Calculated properties

When ZrV2TaN4 (space group P2/m) is calculated with GGA-PBEsol (remark: doubtful: the run may have ended in a false, metastable or unconverged electronic or spin state), the frequency of the lowest Γ-point optical mode (negative values denote imaginary frequencies) is -138.8 cm^-1. When YMg<sub>3</sub> (space group Pm-3m) is calculated with r²SCAN, the V/N is 25.4 Å³ per atom. We ran HSE on ZnHf<sub>3</sub> (space group P4/mmm) (remark: without LO-TO splitting) and found that its highest phonon wavenumber at q = 0 (without LO–TO splitting) is 166 cm^-1. When ordered YGa<sub>1.5</sub>Al<sub>1.5</sub> (space group Pmmm) is calculated with MACE-MPA-0 (machine-learned potential) (remark: without LO-TO splitting), the highest phonon wavenumber at q = 0 (without LO–TO splitting) is 259 cm^-1. When Mo<sub>2</sub>CP (space group P6<sub>3</sub>/mmc) is calculated with MACE-MPA-0 (machine-learned potential) (remark: without LO-TO splitting), the highest phonon wavenumber at q = 0 (without LO–TO splitting) is 441 cm^-1. When VTaN<sub>2</sub> (space group Pmm2) is calculated with r²SCAN, the ρ<sub>calc</sub> is 11.10 g/cm^3, the nearest-neighbor distance averaged over all atoms is 2.138 Å, the unit-cell parameter a is 2.776 Å, the length of lattice vector b is 2.857 Å, the lattice constant c is 4.900 Å and the average of the 6 shortest interatomic distances from the V site is 2.133 Å. When Ti2CoSi (space group F-43m) is calculated with PBEsol+SOC, the magnetic moment per atom is 0.75 μ_B/atom. We ran vdW-DF-cx on GaNiLa<sub>2</sub> (space group Amm2) (at the lattice parameters of La<sub>2</sub>PtGa) and found that its density of electronic states g(E) within roughly 0.2 eV on either side of the Fermi level is 1.332 states/eV per atom and its mean magnitude of the group velocity on the Fermi surface is 1.878 10⁵ m/s. We ran r²SCAN on AlCu<sub>2</sub> (space group Cmc2<sub>1</sub>) (remark: without LO-TO splitting) and found that its highest phonon wavenumber at q = 0 (without LO–TO splitting) is 338 cm^-1. When B1 PbSe ((110) biaxial strain, ε = +0.5%) is calculated with GFN1-xTB (tight binding), the elastic strain energy is 0.709 meV/atom and the mean in-plane stress σ<sub>∥</sub> (positive = tensile) is 0.857 GPa. We ran PET-OMAD-S (machine-learned potential) on MoGe (space group P4/nmm) and found that its V/N is 14.9 Å³ per atom. When LaO<sub>2</sub> (space group P-1) is calculated with r2SCAN+SOC, the density of electronic states g(E) within roughly 0.2 eV on either side of the Fermi level is 0.768 states/eV per atom.